formula	symmetry	case	method	remark	result
SnCuPt₄	C2/m, #12	(100) slab, 6.6 Å film	DFT-PBEsol	-	E_surf 1.59 J/m^2
ordered Mg₀.₂₅Cd₀.₂₅Zn₀.₅O	R3m, #160	-	HSEsol	-	calculated maximum bandgap in the neighbourhood of the Fermi energy 1.863 eV; calculated energy of the lowest unoccupied state relative to the highest occupied state 1.863 eV
In₈IrCu₃	Pm-3m, #221	-	DFT-HSE06	doubtful	DOS within ~0.4 eV of E_F 0.352 states/eV per atom; isotropic shear modulus μ (Hill approximation) 34.12 GPa; Hill Young's modulus E_H 88.22 GPa; ΔE_mix vs. Fm-3m IrIn₂ and Fm-3m CuIn₂ -8.128 meV atom⁻¹; isotropic Poisson ratio (VRH) 0.293; v_L (polycrystal) 3.713 km s⁻¹
ordered Ba₀.₅Sr₀.₅CuSi	P-3m1, #164	(11-20) slab, 6.1 Å film	DFT-HSE06	-	calculated E_g 0.00 eV
Ca₆GeO₈	Fm-3m, #225	neutral Ge self-interstitial, 30-atom cell	DFT-r2SCAN	-	calculated maximum bandgap in the neighbourhood of the Fermi energy 2.443 eV; calculated energy of the lowest unoccupied state relative to the highest occupied state 0.169 eV
MgLaRh4	F-43m	neutral Rh-on-La antisite, 24-atom cell, from the pure elements	DFT-PBEsol	-	formation enthalpy 2.88 eV
Sr4Ir2NiPtGa8	Cm	-	DFT (LDA)	-	DOS within ~0.4 eV of E_F 0.490 states/eV per atom
GaHf₂N	P6₃/mmc, #194	(10-10) slab, 13.8 Å film	HSE12	-	workfunction 4.00 eV
In3Ga3N3PAs2	P1	-	DFT-r2SCAN	-	DOS within ~0.4 eV of E_F 0.141 states/eV per atom; ΔE_mix vs. P31m In₆N₃PAs₂ and P31m Ga₆N₃PAs₂ 62.64 meV atom⁻¹
yttrium orthotantalate (YTaO₄)	Pmn2₁, #31	(100) slab, 3.5 Å film	DFT-HSE06	-	ionization potential (IP) 6.88 eV
ordered Mg₀.₅Cd₀.₅SnAs₂	I-4, #82	Cd-site Au, 1 in 8	DFT-PBEsol	-	ΔE_sub 0.95 eV
ordered Sr₀.₅Ca₀.₅I₂	P2/m, #10	-	HSE06+D3	-	calculated E_g 4.69 eV
MgLa2Cu2	P4/mbm	-	BEEF-vdW	-	DOS within ~0.4 eV of E_F 0.950 states/eV per atom
RuBaP	P4/nmm, #129	-	DFT-PBEsol	without LO-TO splitting	ω_max(Γ) 370 1/cm
VCs₂Br₆	Fm-3m, #225	vanadium-site Sb, 1 in 4	DFT-r2SCAN	-	total spin moment per cell 4 μ_B; highest spin magnetic moment among all atomic sites 1.434 μ_B
BiPd₆Ti	P4/mmm, #123	neutral Pd-site vacancy (next to 2 Bi, 8 Pd and 2 Ti), 32-atom cell	DFT-r2SCAN	-	DOS within ~0.4 eV of E_F 0.519 states/eV per atom
GaIrGe₂	Cmcm, #63	-	r2SCAN+SOC	-	E_f -0.18 eV/atom
RuMn3S6	R-3	Ni substituting for Mn (site 1 of 2), 1 in 9	PET-OMat-S (machine-learned potential)	not the ground state	ΔE_sub 0.82 eV
Sn₃HfO₈	Cm, #8	Sn-site Sb (site 1 of 3), 1 in 9	TASK	-	calculated maximum bandgap in the neighbourhood of the Fermi energy 3.445 eV; calculated energy of the lowest unoccupied state relative to the highest occupied state 0.000 eV
AcOH	F-43m, #216	(110) slab, 10.3 Å film	DFT-HSE06	-	calculated E_g 3.95 eV
MnYCsBr₆	P312, #149	-	EV93	-	net magnetic moment μ 0.56 Bohr magnetons per atom
AlPt₃Ca₂Ge₄	P-4m2, #115	neutral interstitial H, 30-atom cell	DFT-PBEsol	-	DOS within ~0.4 eV of E_F 0.369 states/eV per atom
TiLu₂O₅	C2/c, #15	neutral Ti-site vacancy, 32-atom cell	DFT-r2SCAN	-	average nearest-neighbor outward relaxation at the defect site 0.171 Å; largest atomic shift in the host crystal 0.675 Å
SnSi₃CGe₃	Amm2, #38	(010) slab, 20.6 Å film	BEEF-vdW	doubtful: the cells may differ in a second way, such as a distortion that only some of them made, so their differences needn't come from the stated change	DOS within ~0.2 eV of E_F 0.253 states/eV per atom